First-principles data

According to GGA-PBEsol, hexagonal Os in P6_3/mmc (uniaxial [11-20] strain of -2%) has a density of states within about 0.2 eV of the Fermi energy of 0.573 states/eV per atom, a mean carrier speed at the Fermi energy of 8.026 10⁵ m/s, an E(ε) − E(0) of 12.48 meV/atom and a longitudinal stress in uniaxial tension (+) or compression (−) of -14.74 GPa.
At the WC level, cubic ReO3 (remark: doubtful) shows a density of states within about 0.2 eV of the Fermi energy of 0.217 states/eV per atom.
According to r²SCAN, TaNbRu5Pt in Pmm2 has a density of states within about 0.2 eV of the Fermi energy of 0.911 states/eV per atom.
At the r²SCAN level, orthorhombic PtCoSi2 in Pmc2_1 (uniaxial [100] strain of -1.2%) shows a density of states within about 0.2 eV of the Fermi energy of 0.232 states/eV per atom.
At the GGA-PBEsol level, tetragonal SnPbGe2 in P-4m2 (uniaxial [100] strain of -0.75%) (remark: doubtful) shows a density of states within about 0.2 eV of the Fermi energy of 0.137 states/eV per atom.
At the GGA-PBEsol level, monoclinic TiMoS4 in P2/m shows a density of states within about 0.2 eV of the Fermi energy of 0.542 states/eV per atom.
At the GGA-PBEsol level, tetragonal NiCdSb3 in I4mm (lattice parameters set to PtCdSb3 values) (remark: doubtful) shows a density of states within about 0.2 eV of the Fermi energy of 0.591 states/eV per atom.
At the GGA-PBE level, hexagonal FeSi in P6_3/mmc (wurtzite input cell) shows a density of states within about 0.2 eV of the Fermi energy of 0.986 states/eV per atom, a mean carrier speed at the Fermi energy of 2.906 10⁵ m/s, a spin polarization near E_F of -51.91 % and a maximum spin magnetic moment on a single atom of 1.491 μ_B.
According to LDA, L10 ZnPd in P4/mmm has a density of states within about 0.2 eV of the Fermi energy of 0.199 states/eV per atom and a mean carrier speed at the Fermi energy of 11.53 10⁵ m/s.
According to GGA-PBE, tetragonal SrPd2As2 in I4/mmm has a density of states within about 0.2 eV of the Fermi energy of 0.404 states/eV per atom, a free-carrier plasma energy averaged over all directions of 4.823 eV, an intraband plasma energy for polarisation parallel to the basal plane of 4.243 eV, an unscreened plasma frequency along c of 5.811 eV, a product of resistivity and electron mean free path, averaged over directions of 14.35 10⁻¹⁶ Ω m² and a ρ_0λ within the basal plane of 17.90 10⁻¹⁶ Ω m².
At the GGA-PBE level, tetragonal Hf3CrC2N2 in P4mm (+1% (001) biaxial strain, out-of-plane dimension fixed) shows a density of states within about 0.2 eV of the Fermi energy of 0.240 states/eV per atom, a spin polarization near E_F of 21.62 %, a maximum spin magnetic moment on a single atom of 2.762 μ_B and an average in-plane normal stress (+ tensile, − compressive) of 5.520 GPa.
At the r²SCAN level, orthorhombic LiNb2O5 in Cmmm shows a density of states within about 0.2 eV of the Fermi energy of 0.201 states/eV per atom.
At the GGA-PBE level, fluorite-type PtSn2 shows a density of states within about 0.2 eV of the Fermi energy of 0.367 states/eV per atom, a polycrystalline shear modulus in the Voigt-Reuss-Hill approximation of 22.64 GPa, a polycrystalline Young's modulus (Hill) of 62.75 GPa, a C11 of 133.3 GPa, a C12 of 70.74 GPa and a C44 of 18.19 GPa.
At the PBE+D3 level, tetragonal CuZnCl4 in P-4m2 (-1.5% equibiaxial strain in (001)) shows a density of states within about 0.2 eV of the Fermi energy of 0.417 states/eV per atom, a spin polarization near E_F of -91.60 % and a maximum spin magnetic moment on a single atom of 0.483 μ_B.
At the PW91 level, orthorhombic CuSbF4 in Cmmm (at p = 2 GPa) (remark: doubtful) shows a density of states within about 0.2 eV of the Fermi energy of 0.469 states/eV per atom.
At the LDA level, hexagonal LaPd2In in P6_3/mmc (at p = 2 GPa) (remark: doubtful: the average over energy may be far from the value at the Fermi level itself, and can even change the other way) shows a density of states within about 0.2 eV of the Fermi energy of 0.531 states/eV per atom.
At the GGA-PBE level, WMoN2 in P-3m1 shows a density of states within about 0.2 eV of the Fermi energy of 0.445 states/eV per atom and a mean carrier speed at the Fermi energy of 7.243 10⁵ m/s.
According to LDA, rhombohedral Co3Pd2Ni2 in R3m (+1.6% equibiaxial strain in (0001)) has a density of states within about 0.2 eV of the Fermi energy of 1.424 states/eV per atom, a spin polarization near E_F of -73.95 % and a maximum spin magnetic moment on a single atom of 1.765 μ_B.
According to GGA-PBE, C15 LaNi2 (-1% equibiaxial strain in (110)) has a density of states within about 0.2 eV of the Fermi energy of 0.603 states/eV per atom, an E(ε) − E(0) of 1.549 meV/atom and an average in-plane normal stress (+ tensile, − compressive) of -1.375 GPa.
According to GGA-PBE, monoclinic Ni3Se4 (+4.5% equibiaxial strain in (010)) has a density of states within about 0.2 eV of the Fermi energy of 0.660 states/eV per atom, an E(ε) − E(0) of 23.47 meV/atom and an average in-plane normal stress (+ tensile, − compressive) of 4.489 GPa.
At the GGA-PBEsol level, hexagonal CaCdPb in P-62m (remark: doubtful) shows a density of states within about 0.2 eV of the Fermi energy of 0.210 states/eV per atom.
According to GGA-PBEsol, trigonal La2Au2GePb in P3m1 (remark: doubtful) has a density of states within about 0.2 eV of the Fermi energy of 0.130 states/eV per atom.
According to GGA-PBE, hexagonal SnSSe in P-6m2 (lattice parameters set to TiSSe values) has a density of states within about 0.2 eV of the Fermi energy of 0.432 states/eV per atom.
At the GGA-PBEsol level, a freestanding sheet of VSe2 (uniaxial Δa/a_0 = +3% at fixed transverse dimensions, with a the shortest lattice vector) shows a density of states within about 0.2 eV of the Fermi energy of 0.513 states/eV per atom, a spin polarization near E_F of -4.46 %, a maximum spin magnetic moment on a single atom of 0.767 μ_B, an E(ε) − E(0) of 5.556 meV/atom and a uniaxial stress (tension positive) of 2.096 N/m.
According to GGA-PBE, hexagonal Ti2Sn in P6_3/mmc (at p = 2.5 GPa) (remark: doubtful) has a density of states within about 0.2 eV of the Fermi energy of 0.570 states/eV per atom.
According to GGA-PBE, trigonal Cu2GaAl2 in P3m1 has a density of states within about 0.2 eV of the Fermi energy of 0.314 states/eV per atom.
At the rSCAN level, tetragonal HfTaB2 in P4/mmm shows a density of states within about 0.2 eV of the Fermi energy of 0.301 states/eV per atom and a mean carrier speed at the Fermi energy of 8.212 10⁵ m/s.
At the PW91 level, antiperovskite MgCo3C (remark: doubtful) shows a density of states within about 0.2 eV of the Fermi energy of 0.692 states/eV per atom and a spin polarization near E_F of -59.78 %.
At the rev-vdW-DF2 level, orthorhombic TiW2NbSi4 in Pmm2 (uniaxial [010] strain of +2%) shows a density of states within about 0.2 eV of the Fermi energy of 0.473 states/eV per atom, an E(ε) − E(0) of 2.719 meV/atom and a longitudinal stress in uniaxial tension (+) or compression (−) of 3.630 GPa.
At the GGA-PBEsol level, Ti4CN3 in Cmmm (+1.6% biaxial strain in the (010) plane) shows a density of states within about 0.2 eV of the Fermi energy of 0.368 states/eV per atom, an E(ε) − E(0) of 9.728 meV/atom and an average in-plane normal stress (+ tensile, − compressive) of 10.06 GPa.
At the LDA level, hexagonal SnReSe4 in P-6m2 (+1.6% equibiaxial strain in (0001)) shows a density of states within about 0.2 eV of the Fermi energy of 0.491 states/eV per atom, an E(ε) − E(0) of 4.424 meV/atom and an average in-plane normal stress (+ tensile, − compressive) of 2.455 GPa.
At the LDA level, B2 TiCo in Pm-3m shows a density of states within about 0.2 eV of the Fermi energy of 1.300 states/eV per atom, a mean carrier speed at the Fermi energy of 3.132 10⁵ m/s and a maximum spin magnetic moment on a single atom of 0.517 μ_B.